DFT results

According to r2SCAN+D3(BJ), C7H4I2Se [P21/m] has a bulk modulus B of 12 GPa.

At the GGA-PBEsol level, tetragonal AgMnSi [P4/nmm] shows a bulk modulus B of 134 GPa.

At the GGA-PBEsol level, trigonal Zr3NbIn2C2 [P3m1] shows a bulk modulus B of 134 GPa.

According to SevenNet-l3i5 (machine-learned potential), tetragonal Sr2LiAuO4 [P4/mmm] has a bulk modulus B of 78 GPa.